Computed values

r2SCAN+U predicts that CuAuCrO5 (space group Pna21) (remark: the magnetic order is undecided) has a magnetic moment of 0.06 μB/atom. r2SCAN meta-GGA gives Zn3MnVN4 (space group P-43m) a density of 5.21 g/cm³, an energy above competing phases of 339 meV/atom, a cohesive energy of 3.68 eV/atom and a states at Fermi level of 0.34 per eV per atom.